DFT results

crystal; symmetry; case; method; result
wurtzite ZnO; P63mc; substitutional nitrogen on the oxygen site complexed with an oxygen vacancy; r2SCAN; "(2+/+) charge transition level above the VBM -0.13 eV; (+/-) charge transition level above the VBM 1.15 eV"
orthorhombic WMoS4 (tungsten molybdenum sulfide); Cmm2; sulfur-on-molybdenum antisite; r2SCAN+rVV10 with HSE06 band edges; "acceptor ionization energy (0/-) 0.78 eV; (0/-) charge transition level below the CBM 0.76 eV; (-/2-) charge transition level above the VBM 1.30 eV; (-/2-) charge transition level below the CBM 0.23 eV"
chalcopyrite CuBSe2; -; substitutional bromine on the selenium site; r2SCAN with HSE06 band edges; "(+/0) charge transition level above the VBM 1.21 eV; donor ionization energy (+/0) 1.19 eV; acceptor ionization energy (0/-) 1.81 eV; (0/-) charge transition level below the CBM 0.58 eV"
rhombohedral BaMg(CO3)2; R-3; oxygen vacancy; DD-RSH-CAM; "(2+/+) charge transition level above the VBM 3.96 eV; (2+/+) charge transition level below the CBM 5.07 eV; (+/0) charge transition level above the VBM 4.52 eV; donor ionization energy (+/0) 4.51 eV; acceptor ionization energy (0/-) 7.57 eV; (0/-) charge transition level below the CBM 1.46 eV"